formula, symmetry, system, method, remark, result, expt.
NbMo2, "P-3m1, No. 164", "Ta_Nb, doped with 25% tantalum", PBEsol, -, density of states within about 0.4 eV of the Fermi level 0.564 states/eV per atom, -
SiO2, Pna21, "(010) surface, 10.7 Å film", PBE+D3, doubtful: it includes the strain energy of another functional's geometry, surface energy 1.9 J/m², SiO2 (amorphous): mean surface energy 0.26 J/m² (siloxane (Si-O-Si) surface)
HfSiO4(010), "Cmmm, No. 65", 13.1 Å slab, rSCAN, doubtful: it includes the strain energy of another functional's geometry, surface energy 1.4 J/m², -
γ-CuCl(110), -, 13.4 Å slab, PBE, "doubtful: the cells may differ in a second way, such as a distortion that only some of them made, so their differences needn't come from the stated change", surface energy -0.1 J/m², -
BaSr3Sn4O12, P-42m, -, PW91, doubtful, hole mass (harmonic mean over directions) 2.598 m_e, -
TiSn2Se6, -, free-standing 2D crystal, PBE, -, work function 5.7 eV, -
Ti2NbCN2, "Immm, No. 71", "P_N, doped with 25% phosphorus", PBE, -, density of states within about 0.4 eV of the Fermi level 0.328 states/eV per atom, -
B1 SnC(001), -, 7.1 Å slab, PBE+SOC, doubtful, density of states within about 0.2 eV of the Fermi level 0.466 states/eV per atom, -
SnGe, "P4/nmm, No. 129", "As_Ge, on 1 of 16 sublattice sites", PBE, doubtful, substitution energy -0.1 eV, -
Sc3AlN4(11-20), "R-3m, No. 166", 6.3 Å slab, LDA, doubtful: it includes the strain energy of another functional's geometry, surface energy 2.9 J/m², -
epsilon-HfH2, "I4/mmm, No. 139", "Hf_i^{×}, 24-atom supercell", r2SCAN, -, largest shift of a host atom 1.062 Å, -
Cd4Zn2SeSTe4, C2, -, PBE+D4, -, mean electron effective mass 0.07 electron masses, -